First-principles data

the gas-phase reaction TiCl3(O2CH) → TiCl3 + O2CH was studied in PBE0-D3(BJ), where its shortest Ti–O bond distance to the departing ligand in the reactant equals 2.014 Å, its longest Ti-O bond length to the leaving ligand in the reactant equals 2.129 Å, its total Wiberg-Mayer bond index to the leaving ligand equals 0.87, its q_Bader(leaving ligand) in the reactant equals -0.62 e and its vertical electronic dissociation energy (unrelaxed fragments) equals 435 kJ/mol.